PBEsol ΔSCF on r²SCAN+rVV10 geometries run on hydroxylated monoclinic ZrO2(-111), with 4.5 bridging OH per nm², surface Zr atom (bonded to H and 6 O; 1.3 Å below the adsorbate-free surface's top heavy atom) beside the adsorbed product of the step O-Zr(C5H5)(NMe2)2* → O-ZrH(C5H5)(NMe2)* + MeN=CH2 (earlier: ZrCp(NMe2)3 binds at O-H and loses NMe2 as HNMe2), coverage 0.75 per nm² (remark: its lab check passed, but had no case like this; the product may have lower forms; less sure for a transition metal in a compound) finished: Zr 3d5/2 BE shift from the substrate signal = 0.02 eV